formula & symmetry & system & functional & remark & result & expt. \\
\hline
Sn$_2$CuCo & P$\bar{3}$m1, No. 164 & - & DFT-PBEsol & - & lowest optical phonon at the zone centre (negative if imaginary) 136.9 cm⁻¹ & - \\
MoWSi$_4$ & C2/m, No. 12 & - & DFT-PBE & - & formation energy -0.42 eV/atom & - \\
HZO & P2$_1$/m, No. 11 & Bi$_{Hf}$ defect, 1 in 4 & DFT-PBEsol & - & lattice constant a 5.224 Å; lattice constant b 3.605 Å; lattice constant c 7.209 Å; mean distance from the doped site to its 4 nearest neighbours 2.190 Å; change in volume per atom 3.399 % & - \\
WGeSi (001) surface & Cmcm, No. 63 & 11.5 Å film & PBEsol+SOC & doubtful: it includes the strain energy of another functional's geometry & surface energy 2.17 J/m2 & - \\
W3AlC2 & P63/mmc & Cr substituting for W (3-fold site), 16.7% Cr & DFT (r2SCAN) & - & density of states within about 0.4 eV of the Fermi level 0.650 states/eV per atom & - \\
Ga$_2$TeSe & P3m1, No. 156 & two-dimensional structure, 2 layers & r²SCAN+D3(BJ) & - & ionization potential 5.19 eV & - \\
In$_8$PSb$_7$ & P1, No. 1 & V$_{Sb}^{0}$ defect (site 5 of 7), 32-atom cell, from the pure elements & PET-OMat-S (machine-learned potential) & - & formation energy 1.88 eV & - \\
strontium disilicide & P4$_3$32, No. 212 & - & DFT-PBE & - & bulk modulus 59 GPa & bulk modulus 50.3 GPa (SrSi2 type) \\
Sn$_2$PdAu (11$\bar{2}$0) surface & P$\bar{3}$m1, No. 164 & 6.3 Å film & DFT-PBE & - & mean distance to the nearest neighbour 2.726 Å; distance between the film's outermost nuclei 4.114 Å; shortest distance between two atoms 2.669 Å & - \\
clausthalite (lead selenide) & - & (001) surface, 9.1 Å film & PET-MAD-S 1.6 (machine-learned potential) & - & surface energy 0.31 J/m2 & - \\
NbTaTi2Si4 & Pmmm & neutral Ti vacancy (next to 8 Si and 4 Ta), 32-atom cell & DFT (r2SCAN) & - & mean outward shift of the defect site's first shell of neighbours -0.110 Å; largest shift of a host atom 0.265 Å & - \\
TiZrN$_2$ (11$\bar{2}$0) surface & R$\bar{3}$m, No. 166 & 6.2 Å film & DFT-PBEsol & - & mean distance to the nearest neighbour 2.038 Å; distance between the film's outermost nuclei 4.553 Å; shortest distance between two atoms 1.952 Å & - \\
AlIn$_3$O$_6$ & Cm, No. 8 & - & DFT-PBEsol & - & calculated band gap 1.12 eV & - \\
InAlN2 & P3m1 & neutral N-on-Al antisite, 36-atom cell & DFT-PBEsol & - & mean outward shift of the defect site's first shell of neighbours 0.170 Å; largest shift of a host atom 0.334 Å & - \\
Ga$_2$AlIn$_3$S$_3$Se$_3$ & - & Te$_{Se}$ defect in a sheet, 1 in 9 & DFT-PBEsol & - & lattice constant a 6.555 Å; height between the outermost atoms 5.352 Å; mean distance from the doped site to its 3 nearest neighbours 2.769 Å; change in area per atom 0.777 % & - \\
niobium (111) surface & - & 4.7 Å film & DFT (r2SCAN) & doubtful: it includes the strain energy of another functional's geometry & surface energy 2.50 J/m2 & Nb (Im-3m): mean surface energy 2.1 J/m² (high temperature, near melting point) \\